Computed values

[PBEsol] Ta diffusion in bulk Ru (remark: the same calculation in r2SCAN missed its lab check): energy of substitutional Ta above the most favourable Ta configuration there = 0.00 eV, E(Ta_Ru + V_Ru pair) − E(most stable Ta state there) = 2.93 eV